First-principles data

Q: What does r2SCAN+U give for trigonal Ca2NiMnO6 (space group P312)?
A: The rms thermal displacement of O atoms parallel to c at 298 K is 0.079 angstrom and the rms vibrational amplitude of oxygen in a direction perpendicular to c at 298 K is 0.085 angstrom.

Q: What does DFT-r2SCAN give for orthorhombic NiSiTe (space group Pca21)?
A: The rms vibrational amplitude of Te in the a direction at 298 K is 0.068 angstrom, the root mean square displacement (RMSD) of Te along the crystallographic b axis at 298 K is 0.074 angstrom and the rms thermal displacement of Te atoms parallel to c at 298 K is 0.067 angstrom.

Q: What does r2SCAN+U give for tetragonal Rb2NiO2 (space group I4/mmm)?
A: The rms thermal displacement of Rb atoms parallel to c at 298 K is 0.140 angstrom, the rms vibrational amplitude of rubidium in a direction perpendicular to c at 298 K is 0.139 angstrom, the rms thermal displacement of Ni atoms parallel to c at 298 K is 0.124 angstrom, the rms vibrational amplitude of nickel in a direction perpendicular to c at 298 K is 0.130 angstrom, the rms thermal displacement of O atoms parallel to c at 298 K is 0.127 angstrom and the rms vibrational amplitude of oxygen in a direction perpendicular to c at 298 K is 0.158 angstrom.

Q: What does DFT-r2SCAN give for monoclinic NiRuSe4 (space group P21/c)?
A: The rms vibrational amplitude of Ni in the a direction at 298 K is 0.080 angstrom, the root mean square displacement (RMSD) of Ni along the crystallographic b axis at 298 K is 0.079 angstrom, the rms thermal displacement of Ni atoms parallel to c at 298 K is 0.080 angstrom, the rms vibrational amplitude of Ru in the a direction at 298 K is 0.058 angstrom, the root mean square displacement (RMSD) of Ru along the crystallographic b axis at 298 K is 0.056 angstrom and the rms thermal displacement of Ru atoms parallel to c at 298 K is 0.056 angstrom.